Calculated properties

Compound, Symmetry, Functional, D(E) averaged from about 0.2 eV below to about 0.2 eV above EF [states/eV per atom], Spin polarisation in the vicinity of the Fermi level [%], Maximum site-projected spin moment [μ_B]
RuInF4, "P-43m, No. 215", PBEsol, 0.980, -84.53, 2.385